Computed values

Calculations on a (110)-oriented surface of La3MgO (lanthanum magnesium oxide) (Pm-3m) (terminated by a half-occupied layer of La over LaMgO) with r²SCAN+rVV10 yield a work function of 2.80 eV.
With r2SCAN, we obtain for the (31-2) alpha-silver orthovanadate surface (terminated by O over 2 O) a tensile surface stress averaged over directions of 1.0 N/m.
With r²SCAN with HSE06 band edges, we obtain for the point defect Mo_Ta in barium metatantalate (BaTa2O6) (P-31m) (remark: further charges may be stable) a zero phonon line (hole capture at charge 0) of 3.12 eV, a relaxation energy (hole capture at charge 0) of 1.01 eV, a mean phonon energy (hole capture at charge 0) of 71 meV, a classical barrier to nonradiative capture (hole capture at charge 0) of 1.10 eV, an emission peak if radiative (hole capture at charge 0) of 2.11 eV and an emission width at 300 K (hole capture at charge 0) of 0.67 eV.
With DD-RSH-CAM, we obtain for the point defect Sn_In in AgBi2InS5 (silver bismuth indium sulfide) (Cmc21) a transition level above valence band (+1/-1) of 1.25 eV and a transition level below conduction band (+1/-1) of 0.79 eV.